Calculations on Bi5Fe2O12(1 1 -1) (C2/m) (outermost layer Bi, subsurface 3 O) with r²SCAN yield a mean in-plane tensile surface stress of 2.3 N/m.
With r²SCAN, we obtain for Ti4ON3(1 0 0) (Pm-3m) (outermost layer Ti2ON, subsurface Ti2N2 and, on the other side, outermost layer Ti2N2, subsurface Ti2ON) an average surface formation energy of 1.40 J m⁻² and a mean direction-averaged surface stress (tensile positive) of 4.9 N/m.
With r²SCAN, we obtain for HfZrN2(10-10) (P63/mmc) (outermost layer Zr (out of ZrN2), subsurface 2 N (out of ZrN2) and 2 Hf) a γ_surf of 2.2 J m⁻².
Calculations on ScGa2(1 0 3) (Imma) (outermost layer Sc, subsurface 2 Ga) with r²SCAN yield an outward displacement of the outermost Sc atoms relative to the slab centre of -0.38 Å.
Calculations on substitutional Ge on the P site in LaSiP3 (P21/c) (4e site (0.16, 0.06, 0.46)) with r2SCAN with HSE06 band edges yield a ZPL (e⁻ capture at q = 0) of 0.83 eV, a Franck–Condon shift for electron capture at charge 0 of 0.20 eV, an average phonon energy for electron capture in charge state 0 of 34 meV, a S (Huang–Rhys, lower bound) for e⁻ capture at q = 0 of 5.9, a classical ΔEb for nonradiative electron capture at charge 0 of 0.50 eV and a PL peak position for radiative electron capture by the 0 charge state of 0.63 eV.
Calculations on the (131) surface of beta-SnS (Cmcm) (ending in Sn over S, from the bulk band edges) with HSE06 yield a VBM depth below vacuum of 4.5 eV. In experiments on SnS (Pnma), the ionisation energy is 4.71 eV (single crystal, 300 K, XPS).
Calculations on substitutional O on the Sb site in Ga4AlSb5 (R3m) (Wyckoff 3a (0, 0, 0.85), at the chemical potential limit that most favors the defect) with r2SCAN+rVV10 with HSE06 band edges yield a formation energy at the VBM for charge state +1 of 3.93 eV, a formation energy at the VBM for charge state 0 of 4.30 eV, a formation energy at the VBM for charge state -1 of 4.44 eV, a formation energy at the VBM for charge state -2 of 5.52 eV and a formation energy at the VBM for charge state -3 of 6.64 eV.
With r2SCAN with HSE06 band edges, we obtain for substitutional Be on the B site in Ag2GaBS4 (I-4) (at the allowed chemical potentials that minimize its formation energy) an E_form (EF at midgap) of -0.18 eV.
Calculations on substitutional N on the O site in X2-yttrium orthosilicate (8f lattice site located at 0.09, 0.5, 0.14) with r2SCAN with HSE06 band edges yield an emission bandwidth at 300 K for electron capture by a center of charge 0 of 0.75 eV.
Calculations on a random alloy of Hg0.933Ge0.067Te (F-43m) with r2SCAN+rVV10 yield a V/N of 34 Å³ per atom.
With r²SCAN, we obtain for Ca3CoIrO6 (R-3c) a magnitude of the Co spin magnetic moment with spin-orbit coupling of 2.62 μ_B.
Calculations on Ag2MnCr2Se6(0 1 0) (C2/m) (outermost layer CrSe2, subsurface Ag, from the bulk band edges) with r²SCAN yield an electron affinity of 5.0 eV.
Calculations on Sr2Ir4AlSi3(0 0 1) (P-4m2) (outermost layer a half layer of Sr, subsurface Ir) with r²SCAN yield a vacuum work function of 2.5 eV.
Calculations on the (110) surface of Cd2SnSiAs4 (I-4) (ending in As over CdSn, from the bulk band edges) with HSE06 yield an electron affinity of 4.3 eV.
Calculations on Zn2SnSe4(1 0 0) (I-42m) (outermost layer 2 Se, subsurface Zn2Sn, from the bulk band edges) with r2SCAN+rVV10 yield an electron affinity of 4.9 eV.
With r²SCAN, we obtain for TmRh3C(1 1 1) (Pm-3m) (outermost layer a half layer of C, subsurface TmRh3) a vacuum work function of 4.7 eV.